Calculated properties

bare Si(001)-2×1, band of the antisymmetric Si-H stretch of SiH2 bonded to Si (one mode per cell) at the reacting site after the step Si2H6(g) → Si2H5* + H* (at the two atoms of one dimer (bare Si and bare Si)), 2.4 nm² surface cell
functional: r2SCAN+rVV10
remark: not checked against measurements; this method's intensities are noisy on Si and Ge, and weak ones by twofold or more; the product may have lower forms
infrared intensity per cell for polarization perpendicular to the surface: 38 km/mol